Crystal & System & Method & Remark & Fermi contact term for ⁶⁹Ga [MHz] & ⁶⁹Ga anisotropic hyperfine parameter b (A∥ = a + 2b) [MHz] \\
\hline
wurtzite gallium mononitride & Fe–F complex (Fe$_{Ga}$–F$_{N}$), charge +2, spin 5/2, about Cs symmetry, nucleus: Ga with 4 N at 1.93 to 1.96 Å, 3.2 Å from the atom with the most spin, mean of 2 alike, the higher in isotropic coupling's size of 2 such & PBEsol on HSE06 geometries & the isotropic part lacks core polarization & 11.3 & 1.64 \\